RhPt3Sb8 in R-3 was studied in PET-OMat-S (machine-learned potential), where its elastic constant C44 equals 54.49 GPa, its Poisson's ratio (Hill average) equals 0.297, its longitudinal speed of sound in a polycrystal equals 4.170 km/s, its transverse speed of sound in a polycrystal equals 2.242 km/s and its elastic Debye temperature equals 261.7 K.

The Cu(Ni) defect (site 6 of 6) in Co5Pt3Ni6 in No. 156 (16.7% Cu-doped) was studied in PBEsol, where its density of states within about 0.4 eV of the Fermi level equals 1.116 states/eV per atom, its spin polarisation near the Fermi level equals -62.91 %, its net spin moment of the cell equals 12.35 μB and its largest spin moment on one atom equals 1.831 μB.

Within PBEsol+SOC, the neutral v(P) defect in BaThP2O8 in No. 15 (supercell of 48 atoms) is found to have a net spin moment of the cell of 1 μB, a largest spin moment on one atom of 0.343 μB and a largest orbital moment on one atom, in size of 0.001 μB.

Nb3Te in No. 223 was studied in rSCAN, where its density of states within about 0.4 eV of the Fermi level equals 0.491 states/eV per atom.

The (100) face of Cs2Tl3Cl5 in No. 12 (t_film = 6.7 Å) was studied in PBEsol, where its ionization potential equals 5.18 eV.

A neutral Sc vacancy (next to 2 Co and 6 Ru) in Sc6Ru5Co in Immm (24-atom cell) was studied in r²SCAN+rVV10, where its density of states within about 0.4 eV of the Fermi level equals 0.888 states/eV per atom.

The (11-20) face of In2Ga2P3As in No. 156 (t_film = 8.0 Å) was studied in HISS (remark: doubtful: it includes the strain energy of another functional's geometry), where its surface energy equals 0.59 J/m2.

Within mTASK, the (100) face of ordered Mg0.2Cd0.8O in No. 82 (t_film = 3.9 Å) is found to have an electron affinity of 3.51 eV.